Computed values

## clean copper (111) surface, diethyl sulfide adsorbed, lateral cell area: 0.88 nm²
transition-state theory on r²SCAN+rVV10 results
Arrhenius parameter Ea of molecular desorption at 250 °C: 1.17 eV
log10(A_des / s⁻¹) for molecular desorption at 250 °C: 16.6
common logarithm of k_des in s⁻¹ for the molecularly adsorbed species leaving intact at 150 °C: 2.6
common logarithm of k_des in s⁻¹ for the molecularly adsorbed species leaving intact at 250 °C: 5.3
common logarithm of k_des in s⁻¹ for the molecularly adsorbed species leaving intact at 350 °C: 7.1
common logarithm of k_des in s⁻¹ for the molecularly adsorbed species leaving intact at 450 °C: 8.4

## clean tungsten (110) surface, HfCl4 adsorbed on a full inhibitor layer of CF3COOH (bound by CF3COOH → C2OF3* + O* + ½ H2; 3.4 per nm²), less one molecule per cell,, lateral cell area: 1.48 nm²
transition-state theory on optB88-vdW//r²SCAN+rVV10 results
remark: not checked against measurements; with estimated vibrations
Arrhenius parameter Ea of molecular desorption at 250 °C: 1.17 eV
common logarithm of k_des in s⁻¹ for the molecularly adsorbed species leaving intact at 150 °C: 4.3
common logarithm of k_des in s⁻¹ for the molecularly adsorbed species leaving intact at 250 °C: 7.0
common logarithm of k_des in s⁻¹ for the molecularly adsorbed species leaving intact at 350 °C: 8.8

## a-Al2O3 slab with 7.2 surface OH per nm², trimethylgallium adsorbed on a full inhibitor layer of (dimethylamino)trimethylsilane (bound by SiMe3(NMe2) + H* → SiC3H9* + C2H7N; 2.7 per nm²), lateral cell area: 1.11 nm²
transition-state theory on rev-vdW-DF2//r²SCAN+rVV10 results
remark: not checked against measurements; one patch of a glass that a learned potential made; the slab has a lower form; with estimated vibrations
Arrhenius parameter Ea of molecular desorption at 250 °C: 0.43 eV
common logarithm of k_des in s⁻¹ for the molecularly adsorbed species leaving intact at 150 °C: 11.0
common logarithm of k_des in s⁻¹ for the molecularly adsorbed species leaving intact at 250 °C: 12.0
common logarithm of k_des in s⁻¹ for the molecularly adsorbed species leaving intact at 350 °C: 12.6

## clean cobalt (0001) surface, HfCl4 adsorbed, lateral cell area: 0.84 nm²
transition-state theory on rev-vdW-DF2//r²SCAN+rVV10 results
remark: this method missed its lab check on desorption
Arrhenius parameter Ea of molecular desorption at 250 °C: 1.75 eV
common logarithm of k_des in s⁻¹ for the molecularly adsorbed species leaving intact at 150 °C: -4.2
common logarithm of k_des in s⁻¹ for the molecularly adsorbed species leaving intact at 250 °C: -0.2
common logarithm of k_des in s⁻¹ for the molecularly adsorbed species leaving intact at 350 °C: 2.5
common logarithm of k_des in s⁻¹ for the molecularly adsorbed species leaving intact at 450 °C: 4.5

## amorphous Si3N4 with 4.3 NH2 and 4.3 NH per nm², bis(ethylcyclopentadienyl)ruthenium adsorbed on a full inhibitor layer of butylamine (bound by BuNH2 → C4H11N*; 1.7 per nm²), 1.16 nm² cell
transition-state theory on r²SCAN+rVV10 results
remark: not checked against measurements; one patch of a glass that a learned potential made; the reference layer relaxed to a lower form; the slab has a lower form; with estimated vibrations
Arrhenius parameter Ea of molecular desorption at 250 °C: 1.00 eV
log10(A_des / s⁻¹) for molecular desorption at 250 °C: 18.2
common logarithm of k_des in s⁻¹ for the molecularly adsorbed species leaving intact at 150 °C: 6.3
common logarithm of k_des in s⁻¹ for the molecularly adsorbed species leaving intact at 250 °C: 8.6
common logarithm of k_des in s⁻¹ for the molecularly adsorbed species leaving intact at 350 °C: 10.2

## a-SiO2 slab with 4.1 surface OH per nm², 1-octanethiol adsorbed, lateral cell area: 2.90 nm²
transition-state theory on optB88-vdW//r²SCAN+rVV10 results
remark: not checked against measurements; one patch of a glass that a learned potential made; the slab has a lower form
Arrhenius parameter Ea of molecular desorption at 250 °C: 1.20 eV
common logarithm of k_des in s⁻¹ for the molecularly adsorbed species leaving intact at 150 °C: 4.0
common logarithm of k_des in s⁻¹ for the molecularly adsorbed species leaving intact at 250 °C: 6.8
common logarithm of k_des in s⁻¹ for the molecularly adsorbed species leaving intact at 350 °C: 8.6
common logarithm of k_des in s⁻¹ for the molecularly adsorbed species leaving intact at 450 °C: 10.0

## bare Mo(110), MoO2Cl2 adsorbed on a full inhibitor layer of acetic acid (bound by AcOH → C2H3O* + O* + ½ H2; 3.9 per nm²), 1.54 nm² cell
transition-state theory on rev-vdW-DF2//r²SCAN+rVV10 results
remark: not checked against measurements; with estimated vibrations
Arrhenius parameter Ea of molecular desorption at 400 °C: 1.59 eV
common logarithm of k_des in s⁻¹ for the molecularly adsorbed species leaving intact at 250 °C: 2.8
common logarithm of k_des in s⁻¹ for the molecularly adsorbed species leaving intact at 400 °C: 6.3
common logarithm of k_des in s⁻¹ for the molecularly adsorbed species leaving intact at 550 °C: 8.4

## hydroxylated ZrO2(-111) in the monoclinic phase, with 4.5 bridging OH/nm², tetrakis(dimethylamido)hafnium adsorbed on a full inhibitor layer of ethanol (bound by EtOH + OH* → C2H5O* + H2O; 4.5 per nm²), less one molecule per cell,, lateral cell area: 1.33 nm²
transition-state theory on HSE06-D3(BJ)//r²SCAN+rVV10 results
remark: not checked against measurements; with estimated vibrations
Arrhenius parameter Ea of molecular desorption at 250 °C: 1.29 eV
common logarithm of k_des in s⁻¹ for the molecularly adsorbed species leaving intact at 150 °C: 7.3
common logarithm of k_des in s⁻¹ for the molecularly adsorbed species leaving intact at 250 °C: 10.2
common logarithm of k_des in s⁻¹ for the molecularly adsorbed species leaving intact at 350 °C: 12.2

## a-HfO2 slab with 6.7 surface OH per nm², bis(ethylcyclopentadienyl)ruthenium adsorbed, lateral cell area: 1.19 nm²
transition-state theory on r²SCAN+rVV10 results
remark: not checked against measurements; crowded by its periodic images; one patch of a glass that a learned potential made
Arrhenius parameter Ea of molecular desorption at 250 °C: 1.29 eV
log10(A_des / s⁻¹) for molecular desorption at 250 °C: 17.6
common logarithm of k_des in s⁻¹ for the molecularly adsorbed species leaving intact at 150 °C: 2.2
common logarithm of k_des in s⁻¹ for the molecularly adsorbed species leaving intact at 250 °C: 5.2
common logarithm of k_des in s⁻¹ for the molecularly adsorbed species leaving intact at 350 °C: 7.2
common logarithm of k_des in s⁻¹ for the molecularly adsorbed species leaving intact at 450 °C: 8.6

## clean ruthenium (0001) surface, TaCl5 adsorbed on a full inhibitor layer of aniline (bound by aniline → C6H6N* + ½ H2; 1.9 per nm²), less one molecule per cell,, lateral cell area: 1.57 nm²
transition-state theory on optB88-vdW//r²SCAN+rVV10 results
remark: not checked against measurements; with estimated vibrations
Arrhenius parameter Ea of molecular desorption at 400 °C: 3.43 eV
common logarithm of k_des in s⁻¹ for the molecularly adsorbed species leaving intact at 250 °C: -15.1
common logarithm of k_des in s⁻¹ for the molecularly adsorbed species leaving intact at 400 °C: -7.7
common logarithm of k_des in s⁻¹ for the molecularly adsorbed species leaving intact at 550 °C: -3.0

## clean TiN(100) surface, bis(cyclopentadienyl)ruthenium adsorbed on a full inhibitor layer of acetic acid (bound by AcOH → C2H3O2* + ½ H2; 5.6 per nm²), less one molecule per cell,, lateral cell area: 1.78 nm²
transition-state theory on rev-vdW-DF2//r²SCAN+rVV10 results
remark: not checked against measurements; with estimated vibrations
Arrhenius parameter Ea of molecular desorption at 250 °C: 0.81 eV
common logarithm of k_des in s⁻¹ for the molecularly adsorbed species leaving intact at 150 °C: 6.7
common logarithm of k_des in s⁻¹ for the molecularly adsorbed species leaving intact at 250 °C: 8.5
common logarithm of k_des in s⁻¹ for the molecularly adsorbed species leaving intact at 350 °C: 9.8

## a-TiO2 slab with 4.1 surface OH per nm², RuO4 adsorbed, lateral cell area: 1.46 nm²
transition-state theory on rev-vdW-DF2//r²SCAN+rVV10 results
remark: not checked against measurements; one patch of a glass that a learned potential made
Arrhenius parameter Ea of molecular desorption at 250 °C: 0.34 eV
common logarithm of k_des in s⁻¹ for the molecularly adsorbed species leaving intact at 150 °C: 12.1
common logarithm of k_des in s⁻¹ for the molecularly adsorbed species leaving intact at 250 °C: 12.9